First-principles data

chlorine-functionalized SiO2(101) in the α-cristobalite phase with 4.9 Cl per nm², butanethiol adsorbed, 1.63 nm² cell, gas at 10 Pa | transition-state theory on optB88-vdW//r²SCAN+rVV10 (remark: not checked against measurements) | log10 of the equilibrium fractional coverage of the molecular (non-dissociated) precursor state at 250 °C, ignoring its reactions -8.1
amorphous HfO2/amorphous SiO2 heterostructure, O atom (bonded to 2 Si at 1.62 to 1.69 Å and 1 Hf at 2.40 Å; 2.5 Å from the defect's centre; 0.8 Å into the amorphous SiO2 from the interface) at an O vacancy with added F (charge +1; 0.1 Å into the amorphous HfO2 from the interface) in a stack | PBEsol ΔSCF on HSE06 geometries (remark: atoms' shifts narrowly missed their lab check; one small model of the interface; includes this model's interface dipole) | ΔEB(O 1s) referenced to the average line position inside the a-HfO2 layer without the defect 2.85 eV | initial-state term of the O 1s XPS chemical shift, measured from the mean peak position within the amorphous HfO2 layer of the model without the defect 1.55 eV | core-hole relaxation contribution to the O 1s chemical shift vs. the defect-free a-HfO2 interior average 1.30 eV
thermal ALD of ruthenium films on Ru(0001) from RuOF4, with Al(CH3)3 as the second reactant, doses: 10 Pa for 2 s then 100 Pa for 10 s, with 5 s purges | a mean-field microkinetic model on rev-vdW-DF2 (worse than guessing on published processes) (remark: this model missed its lab check; no growth of Ru, with solid C favoured; that may be false, as this functional puts deposition too far uphill; not yet steady; the outcome rests on a by-product's vapour pressure, which is very unsure) | net GPC (Ru, 100 °C) 0.00 atoms/nm²
the gas-phase dissociative ionization e⁻ + TiS → Ti + S⁺ + 2 e⁻ | CCSD(T)//ωB97X-D3(BJ) (remark: not checked against measurements; some of this molecule's thresholds have a large triples correction; a ground state's spin is unsure) | minimum energy thermochemically required for the reaction at 0 K 14.81 eV